Calculations on a neutral O interstitial in Ga5ScN6 (R3) (24-atom cell) with HSE06 yield a theoretical widest band gap in the vicinity of the Fermi level of 3.332 eV and a theoretical HOMO-LUMO energy gap ΔE_HL of 3.332 eV.
When WTe2 (1T', 6-layer polytype) is measured, the band gap is 0.06 eV (quantum spin Hall monolayer on bilayer graphene/6H-SiC, ARPES). With vdW-DF-cx, we obtain for Bi_Te in 2H-tungsten ditelluride (1/16 substitution) a theoretical widest band gap in the vicinity of the Fermi level of 0.577 eV and a theoretical HOMO-LUMO energy gap ΔE_HL of 0.000 eV.